First-principles data

[AM05] ThRu2 [Fd-3m], +1% biaxial strain in the (001) plane (remark: doubtful: the average over energy may be far from the value at the Fermi level itself, and can even change the other way): D(E) averaged from about 0.2 eV below to about 0.2 eV above EF = 1.220 states/eV per atom
[DFT-PBE] rhombohedral TaTi4C5 [R-3m], under biaxial strain of +0.75% in the (0001) plane: D(E) averaged from about 0.2 eV below to about 0.2 eV above EF = 0.213 states/eV per atom
[DFT-r2SCAN] tetragonal W2Mo [I4/mmm]: D(E) averaged from about 0.2 eV below to about 0.2 eV above EF = 0.459 states/eV per atom, Fermi velocity averaged over the Fermi surface = 7.856 10⁵ m/s
[DFT-PBEsol] cubic CdPb3Te4 [Pm-3m], under biaxial strain of +2.4% in the (001) plane (remark: doubtful: the k-mesh, or the interpolation on it, may be too coarse): D(E) averaged from about 0.2 eV below to about 0.2 eV above EF = 0.106 states/eV per atom
[DFT-PBE] rhombohedral SnCdSTe [R3m] (remark: doubtful): D(E) averaged from about 0.2 eV below to about 0.2 eV above EF = 0.079 states/eV per atom
[DFT (LDA)] cubic MnCo3 [Pm-3m] (remark: doubtful): D(E) averaged from about 0.2 eV below to about 0.2 eV above EF = 1.816 states/eV per atom, Fermi velocity averaged over the Fermi surface = 2.323 10⁵ m/s
[rev-vdW-DF2] tetragonal Au3In4Sn [P4mm]: D(E) averaged from about 0.2 eV below to about 0.2 eV above EF = 0.426 states/eV per atom
[vdW-DF2] hexagonal IrRhCu6 [P-6m2]: D(E) averaged from about 0.2 eV below to about 0.2 eV above EF = 0.803 states/eV per atom
[rSCAN] trigonal AlTaC2 [P3m1]: D(E) averaged from about 0.2 eV below to about 0.2 eV above EF = 0.109 states/eV per atom
[DFT-r2SCAN] hexagonal ordered Zn0.25Mg0.75 [P6_3/mmc], using the ZnPb3 cell parameters: D(E) averaged from about 0.2 eV below to about 0.2 eV above EF = 0.465 states/eV per atom
[DFT-PBE] hexagonal NiCo2SiGe [P-6m2], biaxially strained by +3% in the (0001) plane, cell otherwise fixed: D(E) averaged from about 0.2 eV below to about 0.2 eV above EF = 1.048 states/eV per atom, strain energy = 29.72 meV per atom, average of the two in-plane principal stresses (tension taken as positive) = 11.77 GPa
[DFT-PBE] orthorhombic Pd3Ru2PtSi3 [Amm2]: D(E) averaged from about 0.2 eV below to about 0.2 eV above EF = 0.546 states/eV per atom